Task: estimate the r2SCAN meta-GGA result for hexagonal ordered CaZnGe₀.₅Si₀.₅ (P6̄m2).
Answer: average atomic basin volume of calcium from Bader analysis 14.3 Å^3, average atomic basin volume of zinc from Bader analysis 19.6 Å^3, average atomic basin volume of germanium from Bader analysis 30.3 Å^3 and average atomic basin volume of silicon from Bader analysis 29.7 Å^3

Task: estimate the r²SCAN+U result for rhombohedral Sr₃ScCrO₆ (R3̄c).
Answer: average atomic basin volume of strontium from Bader analysis 16.1 Å^3, average atomic basin volume of scandium from Bader analysis 9.0 Å^3, average atomic basin volume of chromium from Bader analysis 7.5 Å^3 and average atomic basin volume of oxygen from Bader analysis 13.9 Å^3

Task: estimate the r²SCAN+rVV10 result for C6H6AgN3O4 (P21/c).
Answer: average atomic basin volume of silver from Bader analysis 22.2 Å^3, average atomic basin volume of carbon from Bader analysis 7.1 Å^3, average atomic basin volume of oxygen from Bader analysis 16.0 Å^3, average atomic basin volume of nitrogen from Bader analysis 12.8 Å^3 and average atomic basin volume of hydrogen from Bader analysis 4.6 Å^3

Q: What does r2SCAN meta-GGA give for monoclinic Au₄In (C2/m)?
A: The average atomic basin volume of gold from Bader analysis is 19.0 Å^3 and the average atomic basin volume of indium from Bader analysis is 15.2 Å^3.